First-principles data

Crystal & Space group & Functional & Result \\
\hline
ordered Mg$_{0.25}$Cd$_{0.25}$Zn$_{0.5}$Te & I-42m & HSE06 with spin-orbit coupling & theoretical E$_{gap}$ 1.94 eV \\
B$_{2}$Ga$_{2}$Mn$_{5}$ & Cmce & r²SCAN & density 7.00 g/cc; decomposition energy ΔE$_{d}$ (compound minus competing phases) 91 meV atom⁻¹; atomization energy per atom 4.03 eV/atom; density of states at the Fermi energy 0.32 per eV per atom \\